DFT results

r2SCAN predicts that P₄Zr₇ (C2/m, no. 12) has an E_form of -1.29 eV atom⁻¹. r2SCAN predicts that cubic perovskite CaF₃Rb has an E_form of -3.72 eV atom⁻¹. r²SCAN+U gives MnO₃Ti-II an E_form of -2.80 eV atom⁻¹. When MnO3Ti (R-3) is measured, the formation enthalpy is -1358.5 kJ/mol, or -2.8161 eV/atom (298 K). r2SCAN predicts that CuGeIrS₄ (Imma, no. 74) has an E_form of -0.53 eV atom⁻¹. r²SCAN+rVV10 gives Na3Sr3GaP4 (P63mc) an E_form of -0.96 eV atom⁻¹. r2SCAN predicts that La3Ga5O12 (Ia-3d) has an E_form of -2.75 eV atom⁻¹. r2SCAN gives S₆Sc₃Y (P2₁/m, no. 11) an E_form of -2.23 eV atom⁻¹. r²SCAN+rVV10 predicts that Ba₃MnS₆U (R3̄c, no. 167) has an E_form of -2.11 eV atom⁻¹. r2SCAN predicts that GeMg₂O₄ (Pnma, no. 62) has an E_form of -2.55 eV atom⁻¹. r2SCAN gives BaIr₂O₆ (R3, no. 146) an E_form of -1.39 eV atom⁻¹. r2SCAN predicts that BeS₂Zn (Pna2₁, no. 33) has an E_form of -1.09 eV atom⁻¹. r²SCAN+rVV10 gives ordered GeTe₀.₈Se₀.₂ (C2/m, no. 12) an E_form of -0.04 eV atom⁻¹.